Computed values

formula & symmetry & system & theory & remark & result \\
\hline
intermetallic Ta$_3$V & Cmcm, No. 63 & - & MVS & - & density of states within about 0.2 eV of the Fermi energy 1.318 states/eV per atom \\
copper tantalum niobium oxide Cu$_4$Ta$_3$NbO$_{12}$ & C2, No. 5 & - & DFT (PBEsol) & - & compression modulus 52 GPa \\
CTi2 & P-3m1 & - & DFT (PBEsol) & - & phonon-limited basal-plane resistivity at 300 K 17.77 μΩ·cm; 300 K lattice-scattering resistivity along c 38.28 μΩ·cm; electron-phonon coupling parameter 0.243; conduction-electron mean free path at 300 K 7.247 nm \\
intermetallic Cr$_4$Ru & I4/m, No. 87 & +2% biaxial strain in the (001) plane & r2SCAN meta-GGA & without LO-TO splitting & highest phonon wavenumber at q = 0 (without LO–TO splitting) 292 cm^-1 \\